First-principles data

[DFT (PBEsol)] BeZn2Se3 (P3m1): bulk elastic modulus = 69 GPa
[MACE-MPA-0 (machine-learned potential)] Ti4Ga2Sn3Ge3 (Cm): bulk elastic modulus = 109 GPa
[DFT (PBEsol)] LuLaO2 (R-3m): bulk elastic modulus = 138 GPa
[MACE-MPA-0 (machine-learned potential)] CaZn2Sn2 (Fmmm): bulk elastic modulus = 49 GPa
[DFT (PBEsol)] Rb2Na2Cu2SbP (Pm): bulk elastic modulus = 26 GPa
[DFT (PBEsol)] Sc3IrRh2Sn3 (P-62m): bulk elastic modulus = 131 GPa
[PET-OMat-S (machine-learned potential)] YRh2Zn4 (P42/mnm): bulk elastic modulus = 105 GPa
[MACE-MPA-0 (machine-learned potential)] CuTa2O6 (P-1) (remark: not the ground state): bulk elastic modulus = 90 GPa
[EAM (force field)] Co2PtNi9 (P-3m1): bulk elastic modulus = 191 GPa
[DFT (PBEsol)] Zn2WMoN4 (P-6m2): bulk elastic modulus = 281 GPa
[DFT (PBEsol)] HfCoGe2 (P4/nmm): bulk elastic modulus = 145 GPa
[MACE-MPA-0 (machine-learned potential)] MnSnPb (Ima2): bulk elastic modulus = 46 GPa